Relaxed structures from a DFT study of a vacancy of O next to interstitial H in Cu2O (Pn-3m)

They can include metastable forms, forms that only their symmetry keeps from distorting, and reference structures, such as a clean host or a free molecule. Many lattices were held, and may come from another functional. Learned potentials proposed many of the starting structures, and made any amorphous part.

A supercell with the defect (48 Cu, 1 H and 23 O atoms, charge -1), relaxed in r2SCAN:
72
Lattice="8.494 -4.247 -4.247 -8.494 -4.247 -4.247 4.247 4.247 -8.494" pbc="T T T"
Cu 2.128 -4.24 -14.814
Cu -0.016 -2.123 -14.821
O 3.212 -5.273 -13.742
Cu 6.412 -2.127 -12.81
Cu 0.051 -4.244 -12.692
Cu 4.295 -4.23 -12.687
Cu -2.127 -2.078 -12.735
Cu 2.162 -2.143 -12.741
Cu 2.182 -6.288 -12.597
O 5.405 -3.166 -11.688
O 1.14 1.044 -11.664
O 5.315 1.057 -11.661
O 1.183 -3.243 -11.617
O 9.509 1.019 -11.63
Cu -0.056 -6.336 -10.584
Cu 0.042 -2.187 -10.607
Cu 4.308 -2.165 -10.615
Cu 8.473 -2.151 -10.599
Cu -4.261 -2.079 -10.608
Cu 2.158 -0.07 -10.627
Cu -2.1 -0.005 -10.644
Cu 6.386 -0.006 -10.579
Cu 2.102 -4.475 -10.392
O -1.209 -5.323 -9.566
O -1.097 -1.147 -9.567
O 3.218 -1.13 -9.564
O 7.438 -1.079 -9.485
Cu 2.099 -6.146 -8.721
Cu 3.959 -4.46 -8.706
Cu 2.17 -2.27 -8.566
Cu 0.037 -8.435 -8.487
Cu -0.07 -4.295 -8.542
Cu 6.296 -2.185 -8.499
Cu -0.042 -0.045 -8.503
Cu 4.226 -0.01 -8.506
Cu 2.124 2.152 -8.508
Cu -4.285 -4.197 -8.442
Cu -2.217 -2.124 -8.435
O 1.17 -7.36 -7.485
O 5.147 -3.291 -7.544
O 1.02 -3.239 -7.497
O 1.05 1.053 -7.464
O 5.259 1.109 -7.467
O -3.351 -3.079 -7.315
Cu 2.171 -4.309 -6.528
Cu 0.042 -6.346 -6.419
Cu -2.208 -4.185 -6.356
Cu 6.287 -4.248 -6.432
Cu 4.213 -2.167 -6.421
Cu 0.088 -2.141 -6.389
Cu -2.03 -0.024 -6.366
Cu 2.141 0.003 -6.39
Cu 6.269 0.012 -6.39
Cu -6.316 -4.101 -6.293
Cu -4.527 -1.909 -6.149
O -1.076 -5.295 -5.367
O 3.214 -5.309 -5.384
O -5.295 -5.258 -5.283
H -3.336 -1.062 -5.302
O -0.88 -1.065 -5.302
O 3.223 -1.056 -5.312
Cu 4.229 -4.26 -4.261
Cu -0.021 -4.229 -4.263
Cu -2.042 -2.123 -4.265
Cu -4.214 -4.201 -4.24
Cu 2.148 -2.126 -4.239
Cu 6.27 -2.147 -4.229
Cu 0.099 0.02 -4.23
O 1.047 1.12 -3.134
Cu -4.202 -2.122 -2.175
Cu -0.023 -2.091 -2.134
O -1.072 -0.984 -1.07

A supercell with the defect (48 Cu, 1 H and 23 O atoms, charge -1), relaxed in HSE06:
72
Lattice="8.494 -4.247 -4.247 -8.494 -4.247 -4.247 4.247 4.247 -8.494" pbc="T T T"
Cu 2.118 -4.238 -14.826
Cu -0.019 -2.117 -14.82
O 3.21 -5.266 -13.758
Cu 6.406 -2.12 -12.793
Cu 8.473 -0.013 -12.751
Cu 0.028 -4.259 -12.683
Cu 4.282 -4.23 -12.685
Cu 2.143 -2.152 -12.734
Cu -2.128 -2.086 -12.733
Cu 2.179 -6.294 -12.63
O 5.393 -3.166 -11.686
O 5.304 1.028 -11.665
O 1.149 1.056 -11.66
O 1.151 -3.245 -11.615
O 9.502 1.03 -11.635
Cu -0.048 -6.339 -10.585
Cu 0.025 -2.18 -10.601
Cu 4.282 -2.184 -10.611
Cu -4.265 -2.083 -10.614
Cu 8.478 -2.143 -10.598
Cu 2.158 -0.055 -10.615
Cu -2.102 0.004 -10.64
Cu 6.374 -0.026 -10.579
Cu 2.121 -4.459 -10.402
O -1.2 -5.325 -9.57
O -1.095 -1.126 -9.559
O 3.209 -1.13 -9.561
O 7.427 -1.09 -9.484
Cu 2.12 -6.155 -8.699
Cu 4.023 -4.462 -8.706
Cu 2.151 -2.246 -8.552
Cu 0.032 -8.435 -8.502
Cu -0.074 -4.296 -8.539
Cu -4.295 -4.212 -8.457
Cu 6.296 -2.189 -8.487
Cu -0.026 -0.029 -8.503
Cu 4.225 -0.012 -8.508
Cu 2.129 2.163 -8.519
Cu -2.205 -2.125 -8.443
O 1.153 -7.369 -7.483
O 1.025 -3.252 -7.495
O 5.146 -3.271 -7.514
O 1.057 1.076 -7.467
O 5.256 1.103 -7.467
O -3.338 -3.105 -7.349
Cu 2.153 -4.308 -6.491
Cu 0.024 -6.357 -6.42
Cu -2.206 -4.197 -6.368
Cu 6.298 -4.241 -6.433
Cu 4.195 -2.159 -6.404
Cu 0.094 -2.148 -6.394
Cu 2.128 0.012 -6.389
Cu 6.276 0.013 -6.392
Cu -6.315 -4.133 -6.293
Cu -2.052 -0.035 -6.345
Cu -4.456 -1.913 -6.158
O -1.097 -5.314 -5.367
O 3.212 -5.315 -5.373
O -5.286 -5.26 -5.264
H -3.282 -1.061 -5.308
O -0.833 -1.053 -5.301
O 3.191 -1.061 -5.307
Cu -0.027 -4.257 -4.273
Cu -2.05 -2.097 -4.282
Cu -4.211 -4.188 -4.229
Cu 2.128 -2.141 -4.235
Cu 6.275 -2.145 -4.231
Cu 0.121 0.032 -4.216
O 1.076 1.127 -3.121
Cu -4.21 -2.118 -2.183
Cu -0.015 -2.102 -2.141
O -1.063 -0.988 -1.086

A supercell with the defect (48 Cu, 1 H and 23 O atoms, charge -1), relaxed in PBEsol:
72
Lattice="8.494 -4.247 -4.247 -8.494 -4.247 -4.247 4.247 4.247 -8.494" pbc="T T T"
Cu 2.124 -4.235 -14.812
Cu -0.016 -2.117 -14.818
O 3.201 -5.28 -13.744
Cu 6.411 -2.132 -12.81
Cu 0.033 -4.24 -12.705
Cu 4.284 -4.241 -12.687
Cu -2.124 -2.073 -12.729
Cu 2.146 -2.144 -12.746
Cu 2.186 -6.293 -12.585
O 5.392 -3.167 -11.694
O 1.141 1.045 -11.658
O 5.304 1.051 -11.679
O 1.164 -3.244 -11.624
O 9.513 1.032 -11.63
Cu -0.044 -6.331 -10.577
Cu 0.043 -2.18 -10.603
Cu 4.3 -2.172 -10.61
Cu -4.263 -2.08 -10.609
Cu 8.464 -2.147 -10.599
Cu 2.163 -0.074 -10.628
Cu -2.101 -0.008 -10.636
Cu 6.377 -0.005 -10.591
Cu 2.087 -4.473 -10.398
O -1.195 -5.315 -9.56
O -1.08 -1.13 -9.557
O 3.222 -1.127 -9.558
O 7.422 -1.078 -9.494
Cu 2.086 -6.153 -8.718
Cu 3.958 -4.46 -8.704
Cu 2.185 -2.278 -8.561
Cu 0.034 -8.456 -8.486
Cu -0.042 -4.296 -8.541
Cu 6.291 -2.187 -8.502
Cu -0.032 -0.029 -8.489
Cu 4.236 -0.012 -8.498
Cu 2.13 2.149 -8.498
Cu -4.276 -4.197 -8.444
Cu -2.202 -2.117 -8.438
O 1.164 -7.377 -7.486
O 5.152 -3.295 -7.54
O 1.035 -3.236 -7.483
O 5.266 1.109 -7.461
O 1.057 1.06 -7.444
O -3.333 -3.079 -7.325
Cu 2.185 -4.314 -6.524
Cu 0.041 -6.357 -6.422
Cu 6.291 -4.256 -6.432
Cu -2.203 -4.191 -6.361
Cu 4.218 -2.171 -6.417
Cu 0.092 -2.138 -6.382
Cu -2.046 -0.024 -6.372
Cu 2.144 0.003 -6.374
Cu 6.276 0.016 -6.382
Cu -6.308 -4.088 -6.292
Cu -4.524 -1.919 -6.161
O -1.082 -5.31 -5.373
O 3.221 -5.31 -5.372
O -5.295 -5.251 -5.28
H -3.345 -1.063 -5.308
O -0.898 -1.065 -5.307
O 3.228 -1.06 -5.306
Cu 4.236 -4.252 -4.258
Cu -0.033 -4.242 -4.272
Cu -2.051 -2.127 -4.268
Cu -4.213 -4.192 -4.241
Cu 2.144 -2.128 -4.243
Cu 6.275 -2.136 -4.23
Cu 0.088 0.015 -4.23
O 1.042 1.113 -3.135
Cu -4.196 -2.116 -2.17
Cu -0.029 -2.104 -2.144
O -1.071 -0.999 -1.075

A supercell with the defect (48 Cu, 1 H and 23 O atoms, charge -1), relaxed in RPBE:
72
Lattice="8.494 -4.247 -4.247 -8.494 -4.247 -4.247 4.247 4.247 -8.494" pbc="T T T"
Cu 2.172 -4.27 -14.791
Cu -0.001 -2.121 -14.813
O 3.247 -5.299 -13.704
Cu -2.077 -2.052 -12.766
Cu 2.187 -2.129 -12.761
Cu 6.422 -2.095 -12.824
Cu 0.048 -4.217 -12.691
Cu 4.321 -4.223 -12.669
Cu 8.473 -0.013 -12.741
Cu 2.173 -6.303 -12.588
O 5.432 -3.136 -11.687
O 5.306 1.046 -11.667
O 1.222 -3.236 -11.631
O 1.163 1.041 -11.619
O 9.515 0.973 -11.581
Cu 0.064 -2.188 -10.625
Cu 4.308 -2.167 -10.607
Cu -4.239 -2.072 -10.613
Cu 8.479 -2.135 -10.577
Cu 2.174 -0.089 -10.591
Cu -2.061 -0.022 -10.621
Cu 6.392 -0.004 -10.578
Cu 2.088 -4.482 -10.402
O -1.297 -5.345 -9.58
O -1.061 -1.17 -9.547
O 3.225 -1.155 -9.524
O 7.431 -1.072 -9.46
Cu 2.085 -6.154 -8.73
Cu 3.933 -4.462 -8.707
Cu -0.146 -4.319 -8.565
Cu 2.143 -2.288 -8.552
Cu 0.052 -8.442 -8.464
Cu 6.289 -2.194 -8.485
Cu -0.012 -0.044 -8.494
Cu 4.235 0.002 -8.506
Cu 2.146 2.163 -8.497
Cu -4.287 -4.195 -8.442
Cu -2.204 -2.138 -8.427
O 5.123 -3.318 -7.561
O 1.222 -7.382 -7.479
O 0.954 -3.265 -7.528
O 5.277 1.154 -7.513
O 1.058 1.075 -7.45
O -3.371 -3.062 -7.307
Cu 2.134 -4.294 -6.546
Cu 0.064 -6.377 -6.431
Cu -2.209 -4.183 -6.38
Cu 6.285 -4.243 -6.434
Cu 0.055 -2.157 -6.402
Cu 4.202 -2.183 -6.43
Cu -2.031 -0.021 -6.369
Cu 2.144 0.011 -6.378
Cu 6.237 0.029 -6.417
Cu -6.328 -4.08 -6.311
Cu 8.376 -2.094 -6.342
Cu -4.539 -1.911 -6.155
O -1.062 -5.3 -5.413
O 3.209 -5.268 -5.407
O -5.262 -5.207 -5.31
H -3.346 -1.062 -5.3
O -0.9 -1.08 -5.302
O 3.227 -1.063 -5.312
Cu -0.013 -4.248 -4.286
Cu -2.044 -2.138 -4.25
Cu -4.189 -4.18 -4.225
Cu 6.232 -2.18 -4.21
Cu 2.143 -2.128 -4.238
Cu 0.068 0.016 -4.229
O 1.003 1.128 -3.135
Cu -4.202 -2.112 -2.163
Cu -0.015 -2.085 -2.133
O -1.06 -0.967 -1.068
